DFT-r2SCAN gives rhombohedral rubidium magnesium cadmium fluoride (Rb2Mg3CdF12) (R-3m) a me* of 10.00 m_e.
r2SCAN+rVV10 predicts that InOF-1 (C16H8In2O10) has a me* of 30.00 m_e.
r2SCAN+rVV10 predicts that monoclinic cesium lanthanum neodymium selenide (Cs3LaNd2Se6) (C2/m) has a me* of 0.52 m_e.
r2SCAN+rVV10 predicts that monoclinic Ag2SbBr5 (Cm) has a me* of 0.63 m_e.
r2SCAN+rVV10 predicts that tetragonal KPdPSe4 (I4/mcm) has a me* of 0.52 m_e.
DFT-r2SCAN gives tetragonal calcium magnesium selenide (CaMgSe2) (P4/mmm) a me* of 0.31 m_e.
DFT-r2SCAN gives ScOF (P41212) a me* of 1.90 m_e.
DFT-r2SCAN predicts that Na2CaCdF6 (P21/c) has a me* of 0.60 m_e.
r2SCAN+rVV10 predicts that rhombohedral potassium ruthenium chloride (KRuCl6) (R-3) has a me* of 6.50 m_e.
r2SCAN+rVV10 gives monoclinic Sr3CaBr6Cl2 (C2/m) a me* of 0.44 m_e.
r2SCAN+rVV10 predicts that K3La2ErSe6 (C2/m) has a me* of 0.63 m_e.
DFT-r2SCAN gives SrIr2O6 (P-31m) a me* of 3.10 m_e.